First-principles data

Na3Co(CO3)2Cl (space group Fd-3) | r2SCAN+U | average atomic basin volume of sodium from Bader analysis 8.8 Å³ | average atomic basin volume of cobalt from Bader analysis 9.3 Å³ | average atomic basin volume of carbon from Bader analysis 3.5 Å³ | average atomic basin volume of oxygen from Bader analysis 14.3 Å³ | average atomic basin volume of chlorine from Bader analysis 37.1 Å³
Ca4SbAs2 (space group I-42d) | r2SCAN+rVV10 | Drude plasma frequency 1.95 eV | Fermi-surface rms average of v_F 2.25 ×10⁵ m/s | ρλ 33.4 ×10⁻¹⁶ Ω m² | min. plasma freq. 1.94 eV | largest principal value of ω_p 1.96 eV | figure of merit ρλ along the optimal transport axis 33.3 ×10⁻¹⁶ Ω m²
tetragonal CuRuScZr (space group #99) | DFT (r2SCAN) | bulk elastic modulus 130 GPa
monoclinic As3GeHf6P2 (space group #12) | DFT (r2SCAN) | V_zz at the Ge nucleus 1.56 ×10²¹ V/m² | asymmetry parameter η of the Ge EFG tensor 0.23 | magnitude of e²qQ/h at the Ge site 7.39 MHz | Ge NQR frequency ν_NQR (highest line) 1.23 MHz | V_zz at the P nucleus -0.21 ×10²¹ V/m² | asymmetry parameter η of the P EFG tensor 0.03
orthorhombic BaCuScSeTe2 (space group #63) | r2SCAN+rVV10 | magnitude of e²qQ/h at the Cu site 3.45 MHz | Cu NQR frequency ν_NQR (highest line) 1.73 MHz | V_zz at the Sc nucleus 0.51 ×10²¹ V/m² | asymmetry parameter η of the Sc EFG tensor 0.77 | magnitude of e²qQ/h at the Sc site 2.74 MHz | Sc NQR frequency ν_NQR (highest line) 0.549 MHz
tetragonal CaPt4Sb2 (space group #136) | DFT (r2SCAN) | magnitude of e²qQ/h at the Sb site 50.4 MHz | Sb NQR frequency ν_NQR (highest line) 15.1 MHz
monoclinic FeHLiO5S (space group #14) | r2SCAN+U | mean Fe spin magnetic moment including the spin polarization it induces 4 μ_B
MgPtTe (space group F-43m) | DFT (r2SCAN) | L* 66 | color coordinate a* 1 | b* -2 | chroma C* 2
triclinic Li8O9Ta2 (space group #2) | DFT (r2SCAN) | formation energy per atom -2.6 eV atom⁻¹
rhombohedral AuBPt2 (space group #166) | DFT (r2SCAN) | resistivity–mean free path product along the worst axis 33.1 ×10⁻¹⁶ Ω m²
Gd5Pt3 (space group P63/mcm) | DFT (r2SCAN) | average atomic basin volume of gadolinium from Bader analysis 20.2 Å³ | average atomic basin volume of platinum from Bader analysis 32.6 Å³
tetragonal AsBeKO4 (space group #82) | DFT (r2SCAN) | minimum beryllium–oxygen bond distance d_min 1.63 angstrom | minimum arsenic–oxygen bond distance d_min 1.68 angstrom | minimum potassium–oxygen bond distance d_min 2.65 angstrom
orthorhombic GaHSe2 (space group #33) | r2SCAN with spin–orbit coupling | hole-band spin splitting 0.00 meV | valence-band spin-splitting constant 0.05 eV Å | conduction-band spin splitting 0.00 meV | conduction-band spin-splitting constant α 0.13 eV Å
monoclinic libethenite (basic copper phosphate) | r2SCAN+U | O 2p orbital occupancy per atom 5.1 | normalized first moment of the occupied O 2p projected density of states about the VBM -3.48 eV
orthorhombic ordered ZnGa1.5Al0.5 (space group #65) | DFT (r2SCAN) | hyperbolic spectral bandwidth Δ(ħω) 0.00 eV | average interband ε₂ between 800 and 2500 nm 33
rhombohedral InIr8Y3 (space group #160) | DFT (r2SCAN) | V_zz at the In nucleus -0.95 ×10²¹ V/m² | asymmetry parameter η of the In EFG tensor 0.00 | magnitude of e²qQ/h at the In site 17.8 MHz | In NQR frequency ν_NQR (highest line) 2.97 MHz